First-principles data

At the GGA-PBEsol level, the (100) surface plane of Ru2Si2Zr [I4/mmm, no. 139] (8.1 Å thick layer) shows a surface energy per unit area of 2.63 J/m^2.

According to r²SCAN, La5PtZn4 [P4/mmm, no. 123] has an a of 3.740 Å, a lattice parameter c of 18.64 Å, a D_calc of 7.332 g/cm³, a mean distance to the closest neighbouring atom of 3.208 Å and a shortest interatomic contact of 3.163 Å.